First-principles data

r2SCAN+rVV10 run on single Ir adatom at an A step (with a square microfacet) of Os(0001) finished: energy at the step's foot relative to the terrace = -1.556 eV
RPBE run on lone Bi adatom on stepped Al(111) at the B step (triangular microfacet) finished: energy at the step's foot relative to the terrace = -0.301 eV